PBE predicts that the (0 1 0) surface of ordered ZrSi0.5Ge0.5 (space group #11) (7.7 Å thick film) has an electronic density of states near the Fermi level (within about 0.2 eV) of 0.517 states/eV per atom.

PBE predicts that ordered PtSe1.5Te0.5 (space group #156) has an electronic density of states near the Fermi level (within about 0.2 eV) of 0.288 states/eV per atom.

PBEsol predicts that the (1 1 0) surface of ordered Hf0.5Ti0.5GeSi (space group #22) (8.6 Å thick film) has an electronic density of states near the Fermi level (within about 0.2 eV) of 0.529 states/eV per atom.

LDA predicts that the (0001) surface of Ti3Pb (space group #194) (9.5 Å thick film) has an electronic density of states near the Fermi level (within about 0.2 eV) of 1.555 states/eV per atom.

LDA (VWN) gives a (010)-oriented film of WGeSi (~8 Å slab cut parallel to {001} of the tetragonal parent structure, with Pt occupying the outermost Ge sites) an electronic density of states near the Fermi level (within about 0.2 eV) of 0.686 states/eV per atom.

PBE predicts that the (110) surface of TiHfCN (space group P4/mmm) (4.5 Å film) has an electronic density of states near the Fermi level (within about 0.2 eV) of 0.324 states/eV per atom.

PBE gives the (0 0 1) surface of HfTa2C3 (space group #71) (14.4 Å thick film) an electronic density of states near the Fermi level (within about 0.2 eV) of 0.293 states/eV per atom.

PBEsol gives a (001)-oriented film of elemental silicon (thickness of about 10 Å, with substitution of the outermost Si by Pb) (remark: doubtful) an electronic density of states near the Fermi level (within about 0.2 eV) of 0.336 states/eV per atom.

PBE gives a (100)-oriented film of Ag3Sn (thickness of about 7 Å, with substitution of the outermost Ag by Ni) (remark: doubtful) an electronic density of states near the Fermi level (within about 0.2 eV) of 0.811 states/eV per atom.

RPBE predicts that white tin (elemental tin) has an electronic density of states near the Fermi level (within about 0.2 eV) of 0.459 states/eV per atom and a Fermi velocity averaged over the Fermi surface of 13.12 10⁵ m/s.

PBE predicts that a 2D sheet of HfTaSe4 (space group #12) (2-layer) (remark: doubtful) has an electronic density of states near the Fermi level (within about 0.2 eV) of 0.377 states/eV per atom.

PBE predicts that the (0 1 0) surface of PtPdSi2 (space group #26) (6.1 Å thick film) has an electronic density of states near the Fermi level (within about 0.2 eV) of 0.467 states/eV per atom.

PBEsol predicts that the (0001) surface of TaGe2 (space group P6222) (4.5 Å film) has an electronic density of states near the Fermi level (within about 0.2 eV) of 0.648 states/eV per atom.

PBE gives the (1 1 0) surface of ordered InTe0.5Se0.5 (space group #123) (12.2 Å thick film) an electronic density of states near the Fermi level (within about 0.2 eV) of 0.419 states/eV per atom.

r²SCAN predicts that a (11-20)-oriented film of AsP (thickness of about 9 Å, with substitution of the outermost As by Si) has an electronic density of states near the Fermi level (within about 0.2 eV) of 0.495 states/eV per atom.

r2SCAN+rVV10 gives the (1 0 0) surface of rutile vanadium(IV) oxide (11.3 Å thick film) an electronic density of states near the Fermi level (within about 0.2 eV) of 0.329 states/eV per atom and a spin polarization P close to the Fermi level of 100 %.